Computed values

Formula & Symmetry & System & Functional & Result \\
\hline
ordered TiSi$_{0.75}$Ge$_{0.25}$ & #65 & - & PBEsol+DMFT & maximum long-time d-shell magnetic moment in the paramagnetic phase 0.115 μ_B; largest instantaneous d-shell moment m$_{inst}$ 1.617 μ_B; quasi-particle mass in units of the bare band mass 1.145 \\
ScNi$_{2}$In & #225 & - & PBEsol+DMFT & maximum long-time d-shell magnetic moment in the paramagnetic phase 0.094 μ_B; largest instantaneous d-shell moment m$_{inst}$ 0.986 μ_B; quasi-particle mass in units of the bare band mass 1.292 \\
cupric oxide (CuO) & #29 & same cell size and shape as SnO & PBEsol+DMFT & maximum long-time d-shell magnetic moment in the paramagnetic phase 0.800 μ_B; largest instantaneous d-shell moment m$_{inst}$ 0.929 μ_B \\
Ti3Au & P4/mmm & -1% biaxial strain in the (001) plane & PBEsol+DMFT & maximum long-time d-shell magnetic moment in the paramagnetic phase 0.223 μ_B; largest instantaneous d-shell moment m$_{inst}$ 1.686 μ_B; quasi-particle mass in units of the bare band mass 1.220 \\